First-principles data

Calculations on the reaction Al-N + HCl → Al-Cl + H-N of one molecule with one Al-N bond in Al₃O₃N in non-crystalline form (mean over 3 typical bonds) with PBE0-D3(BJ) on r2SCAN+rVV10 geometries (remark: the same calculation in r2SCAN+rVV10 missed its lab check on reaction energies; a learned potential made the glass; the search is unsure in glasses with a metal; many such bonds gave no path; at some sites the attacked bond doesn't fully break; at some sites it includes a lasting rearrangement of the glass) yield a net reaction energy E_rxn (reference: molecule in vacuum and empty glass matrix, negative values favorable) of 1.71 eV. With ωB97M-V//r2SCAN+rVV10 with a CCSD(T) cluster correction, we obtain for the reaction SiH2(g) → SiH2* (addition to dangling bonds; one Si atom bonds to the bare site) at a bare C atom on otherwise H-covered diamond(110) (a neighbouring C bears H, 1.07 nm² cell) (remark: not checked against measurements; a structure isn't fully relaxed) a reaction energy from separated reactants to product of -2.24 eV. Calculations on the ALD surface step HI* + F* → HF* + I* on Rh(111) with 11.9 nm⁻² of preadsorbed F (1.01 nm² cell) with r2SCAN+rVV10//rev-vdW-DF2 (remark: not checked against measurements; an adsorbed state may be short-lived; the slab's lower magnetic state isn't used) yield an energy of reaction with all species adsorbed separately of -2.57 eV. With rev-vdW-DF2, we obtain for bond scission in CH₃OH* to give CH₃* and OH* on Mo(110) with a pre-existing CO adlayer of density 12.5 nm⁻² (1.12 nm² cell) (remark: not checked against measurements) an energy of reaction with all species adsorbed separately of -0.71 eV. With ωB97M-V//r2SCAN+rVV10, we obtain for the ligand transfer F* + HCOOH → HCOO* + HF, which hands HCOO to a top Li atom (originally bonded to 5 F) on LiF(100) (1.18 nm² cell) (remark: not checked against measurements; the ligand ends on another atom) a ΔE_rxn (separated reactants → separated products) of 0.58 eV. With optB88-vdW//rev-vdW-DF2, we obtain for the elementary step Mo(CO)₅* → Mo(CO)₄* + CO* over Mo/Si-terminated MoSi₂(110) (tetragonal phase) (remark: this method puts whole depositions too far uphill; a pose with a barely broken bond is lower; a ligand is bound by another atom than usual) an energy of reaction with all species adsorbed separately of -1.26 eV. With r2SCAN+rVV10//rev-vdW-DF2, we obtain for the reaction SiClN(C(CH₃)(NCH₃))(CH₃)* → SiN(C(CH₃)(NCH₃))(CH₃)* + Cl* on Sc/Si-terminated ScSi(010) (axes c < a < b) (remark: not checked against measurements) an energy of reaction with all species adsorbed separately of -1.26 eV. Calculations on ZrCl₃(ads) → ZrCl₂(ads) + Cl(ads) on Al-terminated D023-ZrAl₃(110) with r2SCAN+rVV10//rev-vdW-DF2 (remark: this method puts whole depositions too far uphill) yield an energy of reaction with all species adsorbed separately of -0.21 eV. Calculations on the reaction (O)2Ti(NMe2)2* + H2O → (O)2Ti(NMe2)(OH)* + HNMe2 (co-reactant's ligand exchange; following O-H* + Ti(NMe2)4 → O-Ti(NMe2)3* + HNMe2 and then O-H* + O-Ti(NMe2)3* → (O)2Ti(NMe2)2* + HNMe2; the grafted Ti is bonded to two O of the surface) on hydroxylated anatase TiO2(001), with 4.7 terminal OH per nm² (1.28 nm² cell) with RPBE//r2SCAN+rVV10 (remark: not checked against measurements; the starting fragment isn't quite the equation's) yield a ΔE_rxn from the separated reactants to the separated products of -0.49 eV, a reaction energy ΔE, separated reactants → adsorbed products (before desorption) of -0.64 eV and a desorption energy of the gas-phase product of 0.15 eV. With r2SCAN on r2SCAN+rVV10 geometries, we obtain for the reaction P-O + HBr → P-Br + H-O of one molecule with one P-O bond in phosphosilicate glass with one P to eight Si (modelled as Si32P4O74) (at one 1.6 Å bond picked for a low transition state, with the attacked P bonded to 4 O, and the leaving O to 2 P at an angle of 133° to the bond) (remark: the same calculation in r2SCAN+rVV10 missed its lab check on reaction energies; the glass is a bond-switching model) a net reaction energy E_rxn (reference: molecule in vacuum and empty glass matrix, negative values favorable) of 1.21 eV. With ωB97M-V//r2SCAN+rVV10, we obtain for the reaction CH3* + H* → CH4(g) (recombinative desorption) at two bonded surface atoms (B-CH3 and N-H) on GaN (10-10) surface, otherwise clean (1.32 nm² cell) (remark: not checked against measurements) a reaction energy with products at infinite separation of 0.55 eV, an energy of reaction to the adsorbed products (desorption not included) of 0.25 eV and a desorption energy of the gas-phase product of 0.30 eV. Calculations on the reaction Ru(Me-amd)2(CO)2* → Ru(Me-amd)2(CO)* + CO* on Ru/Si-terminated CsCl-type RuSi(110) (Me-amd: N,N'-dimethylacetamidinate) with r2SCAN+rVV10//rev-vdW-DF2 (remark: this method puts whole depositions too far uphill) yield an energy of reaction with all species adsorbed separately of -2.69 eV.